Calculated properties

We ran LDA on the (110) HfZrTi$_{2}$N$_{4}$ surface (#99) (8.8 Å thick film) and found that its D(E) averaged from about 0.2 eV below to about 0.2 eV above E$_{F}$ is 0.441 states/eV per atom.
We ran PBEsol on La4Ni3Pt3Mn2Si8 (C2) and found that its D(E) averaged from about 0.4 eV below to about 0.4 eV above E$_{F}$ is 0.567 states/eV per atom, its electron spin polarization in an energy window around E$_{F}$ is -0.74 %, its maximum spin magnetic moment on a single atom is 2.553 Bohr magnetons and its mixing enthalpy with respect to P$\bar{4}$m2 La$_{2}$Ni$_{3}$MnSi$_{4}$ and P$\bar{4}$m2 La$_{2}$Pt$_{3}$MnSi$_{4}$ is -4.684 meV/atom.
We ran PET-MAD-S 1.6 (machine-learned potential) on the (100) WMoC surface (#29) (9.0 Å thick film) and found that its E$_{surf}$ is 3.30 J/m^2.
When the (010) surface of CdHg2Zn2Te5 (R3m) (4.5 Å film) is calculated with PBEsol, the ionization energy is 5.24 eV.